When a Ga vacancy near the interface of pseudomorphic Al0.25Ga0.75N on GaN(0001) (6.1 Å into the Al0.25Ga0.75N from interface 2, the N face, (000-1), of GaN against Al0.25Ga0.75N, at a site bonded to 4 N) is calculated with TASK (remark: one site in one model; one charge is only metastable; the defect moves or rebonds away from this site; includes a wider rearrangement of the stack; not converged with the cell's size; the same calculation in HSE06 missed its lab check), the +4/+3 CTL relative to the GaN VBM is -0.58 eV and the +3/0 CTL relative to the GaN VBM is -0.02 eV.
We ran HISS on interstitial O near SiO2 on polar GaN faces (5.1 Å into the GaN from interface 2, the N face, (000-1), of GaN against SiO2, bonded to 4 Ga at charge +2, bonded to 3 Ga at charge -2) (remark: one site in one model; a metastable level in HSE06; the same calculation in HSE06 missed its lab check) and found that its 0/-1 CTL relative to the GaN VBM is 3.93 eV and its -1/-2 CTL relative to the GaN VBM is 2.70 eV.
We ran r2SCAN on F on N's site with added H near the interface of Al2O3 on GaN(0001) (6.2 Å deep in GaN, interface 1, Ga-face (0001) GaN/Al2O3) (remark: one site in one model; the same calculation in HSE06 missed its lab check) and found that its +3/+1 CTL relative to the GaN VBM is 0.73 eV.
When an Ga3-coordinated S that takes the place of an N dangling-bond atom near the interface of Si3N4 deposited on polar-face GaN (1.0 Å deep in GaN, interface 2, N-face (000-1) GaN/Si3N4) is calculated with TASK (remark: one site in one model; a metastable level in HSE06; the carrier is trapped on other atoms nearby; the same calculation in HSE06 missed its lab check), the +1/0 CTL relative to the GaN VBM is 0.43 eV.